Relaxed structures from a DFT study of O on Sb's site at the Al core of the 30° Shockley partial in AlSb (F-43m)

They can include metastable forms and reference structures, such as a clean host or a free molecule. Learned potentials proposed many of the starting structures, and made any amorphous part.

The defect in the dipole's cell (Al288OSb287, net moment 1 μB), relaxed in r2SCAN:
576
Lattice="23.3494 -21.4254 1.0394 22.1577 21.4254 -0.9375 0 0 17.4789" pbc="T T T"
Sb 13.606 10.26 -0.384
Al 16.151 11.136 -0.256
Al 31.297 11.135 -0.338
Sb 18.735 6.683 -0.205
Sb 26.323 6.659 -0.18
Al 28.842 7.532 -0.239
Al 21.266 7.561 -0.174
Sb 21.231 10.235 -0.19
Sb 28.798 10.209 -0.247
Al 23.758 11.117 -0.189
Sb 16.172 13.818 -0.228
Sb 23.753 13.793 -0.152
Al 18.713 14.699 -0.157
Al 26.273 14.68 -0.185
Sb 23.898 3.101 -0.083
Al 18.811 4.011 -0.132
Al 26.416 3.986 -0.112
Sb 18.771 17.376 -0.068
Sb 26.294 17.357 -0.103
Al 21.311 18.277 -0.044
Sb 14.125 -0.488 0.142
Sb 21.538 -0.448 0.076
Sb 29.414 -0.372 0.091
Al 24.064 0.43 0.068
Al 16.584 0.457 0.057
Sb 26.805 -3.976 0.244
Al 21.666 -3.12 0.197
Al 14.147 -3.17 0.302
Al 29.34 -3.045 0.301
Sb 31.906 -7.538 0.445
Al 11.687 -6.869 0.496
Sb 11.714 -4.237 0.506
Sb 9.137 -7.634 0.635
Al 34.389 -6.489 0.6
Sb 34.364 -3.725 0.573
Al 6.639 -3.155 0.767
Al 36.982 -3.031 0.898
Sb 6.686 -0.46 0.928
Al 4.232 0.48 1.039
Sb 44.846 -0.465 1.16
Al 42.335 0.439 1.22
Sb 36.795 -0.377 1.307
Sb 4.599 3.138 1.317
Al 7.17 4.009 1.395
Sb 7.233 6.69 1.5
Al 37.47 3.993 1.587
Sb 37.576 6.676 1.635
Al 9.785 7.549 1.71
Sb 34.994 2.999 1.825
Sb 12.441 3.073 1.831
Al 32.589 7.618 1.788
Sb 32.569 10.278 1.823
Al 12.335 11.189 1.771
Al 33.959 0.296 1.865
Sb 30.117 6.633 1.932
Sb 14.91 6.686 1.877
Sb 17.427 10.248 1.941
Al 27.537 11.1 1.945
Sb 10.433 -0.67 1.995
Al 30.215 3.941 1.972
Al 14.971 4.006 1.96
Sb 22.534 6.668 2.018
Al 25.058 7.548 2.003
Al 17.449 7.57 1.965
Sb 25.017 10.222 1.992
Al 19.963 11.129 1.992
Sb 19.972 13.806 2.029
Sb 27.522 13.775 1.981
Al 22.502 14.694 2.044
Sb 20.09 3.113 2.075
Sb 27.694 3.086 2.068
Al 22.615 3.994 2.084
Sb 22.55 17.371 2.133
Al 25.074 18.275 2.109
Sb 25.403 -0.454 2.239
Al 27.951 0.413 2.194
Sb 17.752 -0.448 2.3
Al 12.821 0.446 2.258
Al 20.266 0.445 2.253
Sb 20.383 -18.305 2.384
Al 22.904 -17.391 2.351
Sb 22.987 -14.712 2.438
Sb 22.951 -4.012 2.387
Al 17.888 -3.122 2.41
Al 25.478 -3.124 2.397
Al 17.933 -13.841 2.495
Al 25.517 -13.813 2.452
Sb 17.964 -11.161 2.527
Sb 25.56 -11.129 2.488
Al 20.482 -10.26 2.483
Al 28.095 -10.226 2.541
Sb 20.476 -7.582 2.469
Sb 28.116 -7.535 2.519
Al 15.425 -6.706 2.549
Al 22.998 -6.688 2.457
Sb 15.384 -4.03 2.501
Sb 30.651 -3.909 2.533
Al 30.658 -6.614 2.61
Al 10.399 -3.285 2.617
Sb 33.162 -11.176 2.703
Al 12.937 -10.29 2.667
Sb 12.924 -7.626 2.707
Sb 35.698 -7.531 2.757
Al 7.873 -6.761 2.835
Al 33.096 -2.725 2.789
Sb 7.884 -4.096 2.901
Al 38.249 -6.682 2.98
O 32.985 -0.902 3.017
Al 8.152 0.455 2.999
Sb 38.291 -4.001 3.056
Al 40.848 -3.133 3.154
Sb 3.054 -0.465 3.23
Sb 40.969 -0.449 3.339
Al 0.555 0.452 3.286
Al 38.433 0.451 3.363
Sb 8.496 3.081 3.564
Sb 38.764 3.115 3.72
Al 36.355 7.588 3.837
Al 11.076 3.91 3.948
Al 33.835 4.125 3.928
Sb 11.072 6.615 3.924
Sb 33.826 6.772 3.963
Al 13.607 7.559 4.037
Sb 13.605 10.257 3.98
Al 31.309 11.134 4.027
Sb 31.504 2.846 4.071
Al 28.852 7.537 4.11
Sb 28.805 10.215 4.117
Al 16.146 11.144 4.112
Sb 16.161 13.83 4.137
Al 31.943 0.05 4.238
Sb 16.262 3.114 4.185
Al 18.801 3.999 4.24
Al 26.412 3.981 4.233
Sb 18.727 6.675 4.164
Sb 26.332 6.657 4.181
Al 21.26 7.557 4.195
Sb 21.231 10.234 4.178
Al 23.758 11.119 4.18
Sb 23.764 13.798 4.216
Al 18.702 14.707 4.211
Al 26.287 14.688 4.182
Sb 23.896 3.101 4.274
Sb 18.751 17.387 4.299
Sb 26.336 17.37 4.263
Al 21.289 18.281 4.325
Sb 21.576 -0.454 4.423
Sb 29.263 -0.487 4.381
Al 24.092 0.431 4.397
Sb 24.149 -18.295 4.529
Al 26.688 -17.389 4.548
Al 16.421 0.449 4.451
Al 19.119 -17.403 4.575
Sb 26.772 -14.712 4.64
Al 21.716 -13.826 4.627
Sb 19.162 -4.019 4.59
Sb 26.738 -4.029 4.612
Al 21.675 -3.126 4.56
Sb 13.888 -0.469 4.567
Sb 19.196 -14.725 4.662
Al 29.312 -13.825 4.713
Sb 21.746 -11.149 4.665
Sb 29.356 -11.14 4.738
Al 16.714 -10.265 4.722
Al 24.272 -10.257 4.667
Sb 16.7 -7.592 4.717
Sb 24.266 -7.582 4.65
Al 19.213 -6.694 4.654
Al 26.797 -6.699 4.687
Al 14.103 -3.141 4.675
Al 29.261 -3.142 4.666
Sb 14.209 -11.177 4.815
Sb 31.915 -7.556 4.817
Al 31.896 -10.253 4.863
Al 11.627 -6.698 4.873
Al 34.444 -6.618 4.92
Sb 11.592 -3.999 4.89
Sb 34.479 -3.911 4.854
Sb 9.13 -7.622 5.006
Al 6.704 -3.161 5.132
Sb 6.96 -0.476 5.239
Al 37.042 -3.096 5.259
Al 4.426 0.45 5.369
Al 34.925 0.741 5.441
Sb 44.744 -0.457 5.527
Sb 37.288 -0.434 5.603
Al 42.225 0.45 5.576
Sb 4.627 3.123 5.675
Al 7.187 3.999 5.745
Al 37.591 4.081 5.935
Sb 7.242 6.682 5.856
Sb 37.614 6.742 6.011
Sb 35.076 3.287 6.112
Al 9.79 7.546 6.072
Al 12.34 11.173 6.146
Sb 12.401 3.047 6.225
Al 30.205 3.871 6.238
Al 32.581 7.597 6.174
Sb 32.566 10.261 6.196
Al 14.95 3.981 6.339
Sb 30.119 6.58 6.254
Sb 14.898 6.666 6.251
Al 17.44 7.559 6.334
Sb 17.422 10.24 6.304
Al 27.536 11.095 6.309
Sb 20.095 3.112 6.439
Sb 27.674 3.073 6.415
Al 22.619 3.992 6.447
Sb 22.536 6.666 6.384
Al 25.06 7.543 6.363
Sb 25.015 10.218 6.358
Al 19.959 11.125 6.358
Sb 19.972 13.804 6.389
Sb 27.516 13.769 6.355
Al 22.502 14.695 6.406
Al 27.892 0.406 6.531
Sb 22.554 17.374 6.487
Al 25.079 18.282 6.461
Sb 17.778 -0.454 6.601
Sb 25.359 -0.467 6.593
Al 20.285 0.443 6.581
Sb 20.353 -18.304 6.749
Al 22.883 -17.398 6.719
Sb 32.932 -0.509 6.667
Sb 22.97 -14.721 6.805
Al 25.5 -13.824 6.823
Sb 20.472 -7.576 6.845
Al 22.995 -6.691 6.83
Sb 15.385 -4.041 6.841
Sb 22.936 -4.017 6.763
Al 17.888 -3.128 6.763
Al 25.458 -3.136 6.773
Al 12.673 0.428 6.811
Al 17.966 -13.807 6.864
Sb 17.974 -11.136 6.902
Sb 25.539 -11.147 6.856
Al 20.491 -10.25 6.856
Al 28.074 -10.263 6.914
Sb 28.077 -7.586 6.888
Al 15.428 -6.716 6.902
Sb 30.594 -4.018 6.886
Al 12.933 -10.305 6.998
Sb 12.925 -7.64 6.999
Al 30.612 -6.694 6.982
Al 33.151 -3.145 7.013
Sb 33.164 -11.182 7.071
Sb 35.707 -7.554 7.141
Al 7.867 -6.772 7.214
Al 10.373 -3.281 7.194
Sb 7.862 -4.11 7.308
Al 38.251 -6.686 7.361
Sb 38.296 -4 7.462
Al 40.854 -3.13 7.54
Sb 3.086 -0.455 7.515
Al 0.577 0.454 7.587
Al 7.995 0.481 7.555
Sb 10.369 -0.663 7.81
Sb 40.984 -0.448 7.776
Al 38.469 0.489 7.886
Sb 8.456 3.11 7.956
Sb 38.761 3.151 8.116
Al 36.357 7.616 8.218
Al 11.052 3.924 8.331
Sb 11.061 6.624 8.299
Sb 33.845 6.737 8.342
Al 33.843 4.07 8.35
Al 13.602 7.555 8.411
Sb 13.607 10.249 8.357
Al 31.298 11.123 8.392
Sb 31.382 3.113 8.51
Sb 26.326 6.647 8.544
Sb 18.733 6.683 8.533
Al 28.852 7.501 8.451
Sb 21.228 10.236 8.547
Sb 28.803 10.185 8.469
Al 16.15 11.133 8.481
Al 23.755 11.117 8.547
Sb 16.174 13.816 8.505
Al 26.269 14.683 8.549
Sb 16.283 3.116 8.555
Sb 23.893 3.095 8.641
Al 18.812 4.009 8.606
Al 26.412 3.974 8.603
Al 21.266 7.56 8.563
Sb 23.749 13.795 8.586
Al 18.715 14.699 8.579
Sb 26.289 17.36 8.635
Al 31.538 0.46 8.711
Sb 18.777 17.377 8.666
Al 21.315 18.28 8.693
Sb 21.532 -0.453 8.797
Sb 29.063 -0.479 8.783
Al 24.056 0.425 8.765
Al 16.589 0.458 8.798
Sb 24.152 -18.297 8.885
Al 26.694 -17.397 8.903
Al 21.658 -3.125 8.933
Sb 14.128 -0.488 8.883
Al 19.125 -17.397 8.958
Sb 19.2 -14.719 9.036
Sb 26.772 -14.721 9
Al 21.72 -13.827 9.002
Sb 21.748 -11.15 9.036
Al 24.272 -10.261 9.04
Sb 24.262 -7.585 9.022
Al 19.2 -6.688 9.027
Sb 19.142 -4.013 8.963
Sb 26.743 -4.028 8.977
Al 14.148 -3.172 9.041
Al 29.273 -3.142 9.028
Al 29.316 -13.845 9.078
Sb 29.352 -11.161 9.108
Al 16.707 -10.255 9.096
Sb 16.684 -7.582 9.091
Al 26.79 -6.702 9.056
Sb 14.19 -11.139 9.189
Al 31.892 -10.272 9.236
Sb 31.908 -7.581 9.191
Al 11.687 -6.874 9.234
Sb 11.715 -4.241 9.245
Al 34.445 -6.656 9.313
Sb 34.48 -3.963 9.253
Sb 9.138 -7.644 9.371
Al 6.636 -3.155 9.506
Al 37.031 -3.071 9.658
Sb 6.677 -0.46 9.665
Al 4.22 0.479 9.775
Sb 44.858 -0.462 9.883
Al 42.354 0.448 9.933
Sb 37.176 -0.404 10.064
Sb 4.592 3.135 10.057
Al 7.164 4.004 10.136
Sb 7.228 6.684 10.242
Al 37.568 4.085 10.341
Sb 37.616 6.745 10.384
Sb 35.064 3.267 10.534
Al 9.782 7.541 10.453
Al 32.586 7.622 10.536
Al 12.341 11.159 10.527
Sb 12.442 3.074 10.572
Sb 14.907 6.691 10.625
Sb 32.57 10.281 10.562
Sb 10.431 -0.67 10.736
Al 14.972 4.01 10.703
Al 30.156 4.004 10.716
Sb 30.097 6.677 10.659
Al 25.064 7.541 10.735
Al 17.449 7.569 10.705
Sb 17.424 10.248 10.681
Sb 25.019 10.217 10.724
Al 19.961 11.129 10.732
Al 27.54 11.094 10.664
Sb 27.523 13.77 10.709
Sb 20.095 3.111 10.813
Sb 27.657 3.099 10.808
Al 22.622 3.988 10.82
Sb 22.539 6.663 10.753
Sb 19.968 13.808 10.77
Al 22.498 14.695 10.784
Sb 32.75 -0.468 10.891
Sb 22.544 17.373 10.876
Al 25.07 18.275 10.851
Sb 25.302 -0.467 10.982
Sb 17.766 -0.446 11.04
Al 12.821 0.445 10.998
Al 20.286 0.444 10.995
Al 27.802 0.429 10.958
Sb 20.379 -18.3 11.119
Al 22.901 -17.397 11.088
Sb 22.936 -4.018 11.128
Al 25.459 -3.136 11.142
Sb 22.981 -14.721 11.176
Al 17.969 -13.805 11.238
Al 25.509 -13.83 11.192
Sb 25.54 -11.153 11.227
Al 20.493 -10.25 11.224
Sb 20.472 -7.576 11.209
Al 22.993 -6.691 11.198
Sb 15.387 -4.029 11.242
Al 17.891 -3.12 11.152
Sb 17.976 -11.135 11.269
Al 28.073 -10.268 11.281
Sb 28.07 -7.59 11.257
Al 15.427 -6.705 11.29
Al 30.602 -6.699 11.347
Sb 30.564 -4.023 11.256
Al 33.085 -3.089 11.335
Al 35.06 0.731 11.334
Sb 33.16 -11.189 11.449
Al 12.939 -10.289 11.409
Sb 12.926 -7.625 11.446
Al 10.398 -3.287 11.355
Sb 35.715 -7.575 11.527
Al 7.874 -6.765 11.57
Sb 7.883 -4.098 11.638
Al 38.261 -6.708 11.726
Al 8.146 0.454 11.737
Sb 38.32 -4.03 11.814
Al 40.878 -3.147 11.905
Sb 3.045 -0.464 11.971
Al 0.543 0.452 12.031
Sb 41.136 -0.478 12.113
Al 38.646 0.404 12.198
Sb 8.495 3.08 12.305
Sb 38.789 3.102 12.474
Al 36.369 7.611 12.594
Al 11.075 3.91 12.689
Al 33.875 4.18 12.743
Sb 11.071 6.615 12.669
Sb 33.833 6.819 12.723
Al 13.603 7.564 12.79
Al 28.835 7.574 12.847
Sb 13.599 10.266 12.751
Al 31.313 11.139 12.769
Sb 16.267 3.115 12.926
Sb 31.431 3.115 12.879
Sb 18.731 6.675 12.903
Sb 26.328 6.664 12.924
Al 21.266 7.554 12.933
Sb 21.234 10.232 12.916
Sb 28.799 10.243 12.85
Al 16.146 11.137 12.859
Al 23.762 11.117 12.916
Sb 16.16 13.82 12.892
Al 26.289 14.682 12.917
Sb 23.892 3.103 13.023
Al 18.807 3.999 12.98
Al 26.402 3.988 12.994
Sb 23.764 13.796 12.953
Al 18.702 14.699 12.962
Sb 26.335 17.366 13.001
Al 31.523 0.426 13.076
Sb 18.752 17.376 13.062
Al 21.289 18.278 13.077
Sb 29.037 -0.462 13.178
Sb 21.582 -0.45 13.185
Al 24.098 0.436 13.187
Al 16.43 0.45 13.191
Sb 24.142 -18.296 13.272
Al 19.131 -17.403 13.326
Al 26.683 -17.392 13.29
Sb 19.167 -4.014 13.334
Al 21.682 -3.122 13.31
Sb 13.894 -0.467 13.305
Sb 19.208 -14.722 13.405
Sb 26.768 -14.715 13.383
Al 21.725 -13.825 13.371
Sb 21.749 -11.147 13.407
Al 24.273 -10.257 13.409
Sb 24.262 -7.581 13.392
Al 19.219 -6.687 13.399
Al 26.79 -6.696 13.426
Sb 26.739 -4.023 13.351
Al 14.105 -3.138 13.415
Al 29.264 -3.122 13.404
Al 29.309 -13.829 13.456
Sb 29.352 -11.146 13.481
Al 16.724 -10.252 13.467
Sb 16.706 -7.582 13.46
Sb 14.219 -11.158 13.561
Al 31.892 -10.255 13.606
Sb 31.911 -7.561 13.556
Al 11.629 -6.694 13.612
Sb 11.594 -3.996 13.628
Sb 34.471 -3.913 13.58
Sb 9.132 -7.618 13.744
Al 34.442 -6.612 13.667
Al 6.702 -3.162 13.87
Al 35.129 0.726 13.941
Al 37.053 -3.11 13.996
Sb 6.955 -0.476 13.978
Al 4.42 0.45 14.111
Sb 44.771 -0.463 14.301
Sb 37.429 -0.487 14.401
Al 42.261 0.443 14.382
Sb 4.627 3.124 14.417
Al 7.186 4.002 14.486
Sb 7.243 6.686 14.599
Al 37.592 4.073 14.685
Sb 37.631 6.738 14.755
Al 9.79 7.553 14.816
Sb 35.108 3.237 14.879
Al 32.59 7.627 14.937
Sb 32.572 10.287 14.946
Al 12.324 11.22 14.909
Sb 12.402 3.047 14.964
Al 30.158 4.035 15.033
Sb 14.9 6.665 14.994
Sb 30.094 6.702 15.024
Sb 17.426 10.238 15.049
Al 14.951 3.98 15.079
Sb 22.538 6.667 15.127
Al 25.061 7.548 15.111
Al 17.443 7.558 15.075
Sb 25.016 10.221 15.099
Al 19.963 11.121 15.099
Al 27.536 11.099 15.057
Sb 19.976 13.799 15.135
Sb 27.517 13.771 15.096
Al 22.506 14.691 15.147
Sb 32.991 -0.362 15.179
Sb 20.098 3.114 15.184
Sb 27.674 3.104 15.183
Al 22.622 3.994 15.199
Sb 22.557 17.369 15.233
Al 25.083 18.277 15.204
Sb 17.782 -0.452 15.345
Al 20.288 0.446 15.336
Sb 25.389 -0.443 15.403
Al 27.928 0.442 15.421
Sb 20.356 -18.304 15.505
Al 22.884 -17.396 15.469
Sb 22.957 -4.004 15.51
Al 17.891 -3.125 15.506
Al 25.483 -3.116 15.527
Al 12.673 0.428 15.548
Sb 22.974 -14.718 15.552
Al 17.976 -13.803 15.605
Al 25.503 -13.817 15.566
Sb 17.984 -11.131 15.645
Sb 25.545 -11.138 15.599
Al 20.5 -10.243 15.598
Sb 20.483 -7.568 15.588
Sb 28.086 -7.565 15.625
Al 15.432 -6.708 15.644
Al 23.005 -6.679 15.575
Sb 15.388 -4.035 15.582
Sb 30.601 -3.972 15.617
Al 12.939 -10.288 15.743
Al 28.079 -10.246 15.654
Sb 12.929 -7.627 15.74
Al 30.618 -6.654 15.709
Al 33.12 -2.993 15.677
Sb 33.162 -11.171 15.817
Sb 35.672 -7.488 15.928
Al 10.374 -3.28 15.932
Al 7.868 -6.77 15.953
Sb 7.862 -4.108 16.046
Al 38.241 -6.689 16.112
Sb 38.274 -4.015 16.215
Al 40.834 -3.133 16.294
Sb 3.096 -0.459 16.266
Al 7.995 0.482 16.293
Al 0.591 0.453 16.353
Sb 10.369 -0.662 16.547
Sb 40.958 -0.454 16.567
Al 38.405 0.434 16.715
Sb 8.458 3.111 16.694
Sb 38.746 3.108 16.869
Sb 11.063 6.627 17.038
Al 36.371 7.629 16.954
Al 11.054 3.926 17.069
Al 33.903 4.078 17.134
Sb 33.872 6.745 17.085
Al 13.602 7.562 17.148
Sb 31.419 3.188 17.2
Sb 16.284 3.114 17.293
Al 32.042 0.607 17.488
Sb 24.16 -18.295 17.632
Al 26.699 -17.39 17.646
Al 19.108 -17.412 17.712
Sb 26.778 -14.711 17.742
Al 21.718 -13.824 17.746
Sb 19.149 -4.009 17.704
Sb 19.197 -14.729 17.78
Al 29.321 -13.829 17.819
Sb 21.757 -11.143 17.778
Sb 29.36 -11.14 17.847
Al 16.714 -10.249 17.836
Al 24.283 -10.242 17.782
Sb 16.69 -7.576 17.832
Sb 24.291 -7.561 17.764
Al 19.205 -6.683 17.768
Al 26.823 -6.658 17.798
Sb 14.199 -11.128 17.929
Al 31.897 -10.24 17.976
